Formula  Space group  System  Functional  Remark  Result
anatase titanium(IV) oxide  I4_1/amd, No. 141  Cu_Ti defect, spin state with total moment 4 μB for defect charge +1 and 3 μB for defect charge 0  DD-r2SCAN + one-dimensional multiphonon theory with HSE06 coupling  the same atoms are lower as another defect; from an extrapolated curve; other routes probably dominate; such values missed their lab check badly, and real capture can be far faster  direct MPE electron capture cross section at 300 K (initial charge +1) 2.2e-24 cm²
diamond cubic elemental silicon  Fd-3m, No. 227  nearest-neighbor Au_Si–Mn_i pair, spin state with total moment 4 μB for defect charge 0 and 5 μB for defect charge -1  DD-r2SCAN + one-dimensional multiphonon theory with HSE06 coupling  other routes probably dominate; such values missed their lab check badly, and real capture can be far faster  direct MPE electron capture cross section at 300 K (initial charge 0) 1.1e-18 cm²